DFT results

| compound | space group | system | functional | remark | result |
|---|---|---|---|---|---|
| monoclinic zirconia | - | Al–Hf defect pair (Al$_\text{Zr}$–Hf$_\text{Zr}$), charge 0, spin 1/2, about C1 symmetry, nucleus: Zr with 7 O at 2.05 to 2.32 Å, 2.32 Å from the atom with the most spin | HSE06 | a lower, rearranged state exists | C$_Q$(⁹¹Zr) -38.5 MHz; nuclear quadrupole coupling asymmetry η 0.46; atomic spin population (Voronoi partitioning) -0.011 electrons; s-projected spin magnetization within the atom's PAW sphere -0.002 electrons; net p-electron spin within the atom's projector augmented-wave sphere -0.001 electrons; d-orbital spin population in the atom's PAW sphere -0.008 electrons |
| HZO (HfZrO$_4$) | Pc, No. 7 | Mg–vacancy defect pair (Mg$_\text{Hf}$–V$_\text{O}$), polar orthorhombic phase, Hf and Zr in alternate (001) planes, charge -1, spin 1/2, on the O site with 2 Hf and 1 Zr at a mean 2.11 Å, about C1 symmetry, nucleus: Zr with 6 O at 2.02 to 2.23 Å, with the most spin | DD-PBE0 on HSE06 geometries | - | C$_Q$(⁹¹Zr) -59.2 MHz; atomic spin population (Voronoi partitioning) 0.291 electrons |